First-principles data

Q: What does PET-OMat-S (machine-learned potential) give for PtPdSi2 (Pmc21)?
A: The energy of formation is -0.60 eV/atom.

Task: estimate the MACE-MPA-0 (machine-learned potential) result for Co3NiSi4 (P21).
Answer: energy of formation -0.58 eV/atom

Task: estimate the rVV10 result for a sheet of In2SeS (R3m) (1 layer) (remark: doubtful: it includes the strain energy of another functional's geometry).
Answer: energy of formation -0.46 eV/atom

Task: estimate the DFT-LDA result for GaBNSb (Pmn21) (remark: doubtful: it includes the strain energy of another functional's geometry).
Answer: energy of formation -0.06 eV/atom

Q: What does DFT (PBEsol) give for Li2Pd3Pt9Cd2 (Fmm2)?
A: The energy of formation is -0.27 eV/atom.

Q: What does r2SCAN meta-GGA give for Sr3Ca5In2Bi2 (Fmm2)?
A: The energy of formation is -0.64 eV/atom.

Q: What does DFT (PBE) give for ZrTiSi2 (Pmn21) (remark: doubtful: it includes the strain energy of another functional's geometry)?
A: The energy of formation is -0.83 eV/atom.

Task: estimate the DFT-LDA result for CoNiGeSi (Pmc21) (remark: doubtful: it includes the strain energy of another functional's geometry).
Answer: energy of formation -0.50 eV/atom